PbB2ZrO6 (space group R-3) was studied in DFT-LDA, where its formation energy equals -2.74 eV per atom. Within BEEF-vdW, orthorhombic TaNbN<sub>2</sub> (space group Amm2, orthorhombic) is found to have a formation energy of -1.03 eV per atom. monoclinic BaCaNi (space group P2<sub>1</sub>/m, monoclinic) was studied in SevenNet-0 (machine-learned potential) (remark: doubtful: it relaxed to a cell whose proportions differ from the given one's by over 8%), where its formation energy equals -0.13 eV per atom. Within TM, hexagonal Sr<sub>2</sub>ZnCuAs<sub>2</sub> (space group P-6m2, hexagonal) is found to have a formation energy of -0.72 eV per atom. Within GGA-PBEsol, rhombohedral HgHfF<sub>6</sub> (space group R-3, rhombohedral) is found to have a formation energy of -2.86 eV per atom. tetragonal Y<sub>5</sub>Zn (space group P4/mmm, tetragonal) was studied in SevenNet-0 (machine-learned potential), where its formation energy equals -0.12 eV per atom. Within GGA-PBEsol, tetragonal Hf<sub>2</sub>Zr<sub>8</sub>CuAu (space group I4/mmm, tetragonal) is found to have a formation energy of -0.11 eV per atom. Within MS-PBEl, rhombohedral Sc<sub>2</sub>SnN (space group R-3m, rhombohedral) is found to have a formation energy of -1.26 eV per atom. Within MS2, tetragonal CuSbSiTe<sub>4</sub> (space group I-4, tetragonal) (remark: doubtful: it includes the strain energy of another functional's geometry) is found to have a formation energy of 0.08 eV per atom. rhombohedral In<sub>2</sub>HfN<sub>2</sub> (space group R-3m, rhombohedral) was studied in RPA@r2SCAN, where its formation energy equals -0.63 eV per atom. orthorhombic Ag<sub>7</sub>Cu (space group Fmmm, orthorhombic) was studied in PET-OMAD-S (machine-learned potential), where its formation energy equals 0.04 eV per atom. cubic Nb<sub>3</sub>Ta (space group Fm-3m, cubic) was studied in HSE06 hybrid DFT, where its formation energy equals 0.00 eV per atom.